Calculated properties

The neutral point defect Mo_Ta (site 2 of 4) in Ta7Mo (P2/m) (32-atom supercell, Ta-rich conditions) was studied in OFR2 (remark: doubtful: it includes the strain energy of another functional's geometry), where its formation energy equals -0.04 eV. A neutral Ge vacancy (site 3 of 4) in CaGe2 (P-3m1) (36-atom cell, Ge-rich) was studied in HSE06 (remark: doubtful: it includes the strain energy of another functional's geometry), where its formation energy equals 2.33 eV. The neutral point defect V_Se (site 3 of 7) in Hf4SSe7 (Pm) (24-site supercell, all Δμ = 0 relative to the elemental phases) was studied in LDA (remark: doubtful: it includes the strain energy of another functional's geometry), where its formation energy equals 3.78 eV. The (110) surface of TiAuZn2 (Fm-3m) (4.4 Å film) was studied in r²SCAN, where its mean distance to the nearest neighbour equals 2.681 Å, its distance between the film's outermost nuclei equals 3.063 Å and its shortest distance between two atoms equals 2.670 Å.